DFT results

tetragonal Pt3Ni (P4/mmm, #123)
functional: AM05
magnetic moment: 0.37 μB/atom

orthorhombic Nb2VNi (Ama2, #40)
functional: HSE06
mean atomic volume: 14.9 Å3/atom

monoclinic C2H6Cl2SO (P21, #4), under an applied pressure of 4 GPa
functional: PET-MAD-S 1.6+D3(BJ) (machine-learned potential)
lowest zone-center optical phonon frequency (negative if imaginary): 50.97 cm^-1

rhombohedral LiMnC2O6 (R-3, #148)
functional: PBEsol
mean atomic volume: 9.1 Å3/atom

VSn4Se10 (P-3m1)
functional: rVV10
a: 3.872 Å
c lattice constant: 29.87 Å
crystallographic density D_x: 5.633 g cm⁻³
⟨d_NN⟩: 2.735 Å

tetragonal Sc5PSe4 (I4/m, #87), +1.6% strain along [100], no Poisson relaxation
functional: r²SCAN
⟨d_NN⟩: 2.624 Å
shortest bond length from Sc to its first coordination sphere: 2.525 Å
longest Sc–X distance (X = first-shell neighbor): 2.972 Å

NbW5Mo (Fmm2), -2% biaxial strain in the (010) plane
functional: r²SCAN
mean atomic volume: 15.7 Å3/atom

Sc5In3 (Cmmm)
functional: TM
remark: doubtful: it includes the strain energy of another functional's geometry
energy difference ΔE with respect to the P4/mmm phase: 2.51 meV per atom

monoclinic WMoRu5Ir (C2, #5)
functional: MACE-MPA-0 (machine-learned potential)
mean atomic volume: 14.5 Å3/atom

orthorhombic RbAlS2 (Immm, #71)
functional: PBEsol
extinction coefficient κ (λ = 193 nm): 1.475

monoclinic Cu3AsS4 (Pc, #7)
functional: OFR2
remark: doubtful: it includes the strain energy of another functional's geometry
ΔH_f: -0.23 eV atom⁻¹
expt.: Cu3AsS4 (enargite, Pmn21): formation enthalpy -179 kJ/mol (298.15 K)

rhombohedral SrRuCuZn (R3m, #160)
functional: r²SCAN
crystallographic density D_x: 6.232 g cm⁻³
⟨d_NN⟩: 2.605 Å
a: 4.304 Å
c lattice constant: 15.82 Å
avg. NN distance at the Ru site (6 neighbors): 2.523 Å